With r²SCAN, we obtain for LaFeAs2 (space group P2_1/m, #11) a V/N of 21 Å3/atom.